At the EAM (force field) level, Cu₂Co₂MoTi₃ in No. 99 shows a lowest zone-center optical phonon frequency (negative if imaginary) of 35.46 cm⁻¹. According to PET-OMat-S (machine-learned potential), InZn₂La in No. 63 has a lowest zone-center optical phonon frequency (negative if imaginary) of 64.49 cm⁻¹. According to SevenNet-0 (machine-learned potential), VNbN₂ in No. 25 has a lowest zone-center optical phonon frequency (negative if imaginary) of 116.5 cm⁻¹. According to PBEsol, Co₂CrMn₅Mo₄ in No. 12 has a lowest zone-center optical phonon frequency (negative if imaginary) of 82.87 cm⁻¹. According to MACE-MPA-0 (machine-learned potential), Mo₄Co₂Ta₃ in No. 164 has a lowest zone-center optical phonon frequency (negative if imaginary) of 68.82 cm⁻¹. According to SevenNet-l3i5 (machine-learned potential), Pd₃CoTi₂Ge₃ in No. 38 has a lowest zone-center optical phonon frequency (negative if imaginary) of 73.77 cm⁻¹. At the r2SCAN level, LiAg2SbSe4 in P-42m shows a lowest zone-center optical phonon frequency (negative if imaginary) of 22.85 cm⁻¹. According to EAM (force field), Cu₃PdMg₂ in No. 166 has a lowest zone-center optical phonon frequency (negative if imaginary) of 61.13 cm⁻¹. At the r2SCAN+D3(BJ) level, C₁₀H₆O₆ in No. 15 shows a lowest zone-center optical phonon frequency (negative if imaginary) of 51.50 cm⁻¹. At the HSE06 level, Ni₄ZrMg₂Ge in No. 123 shows a lowest zone-center optical phonon frequency (negative if imaginary) of 46.33 cm⁻¹. According to PBEsol, Ag₂Nb in No. 71 has a lowest zone-center optical phonon frequency (negative if imaginary) of 90.59 cm⁻¹. According to PBEsol, γ-trilithium phosphate (+1% (010) biaxial strain) has a lowest zone-center optical phonon frequency (negative if imaginary) of 88.22 cm⁻¹. According to PBEsol, Sn₂AlCo₂ in No. 164 has a lowest zone-center optical phonon frequency (negative if imaginary) of 123.2 cm⁻¹. At the HSE06 level, Tl₂Ca₆O in No. 225 shows a lowest zone-center optical phonon frequency (negative if imaginary) of -29.18 cm⁻¹. According to PET-OMat-S (machine-learned potential), Cu₃CrTi₄ in No. 123 has a lowest zone-center optical phonon frequency (negative if imaginary) of 65.91 cm⁻¹. According to HSE06, AlAgRhTi in No. 119 has a lowest zone-center optical phonon frequency (negative if imaginary) of 104.0 cm⁻¹.